Computed values

Within DFT-r2SCAN, KNaPtC2 (P63mc) is found to have a volume of 21.1 Å³ per atom.

Within DFT-PBE, HoHfTa3C5 (Cm) (remark: 4f moments left out) is found to have a net moment of 0.00 μB per atom.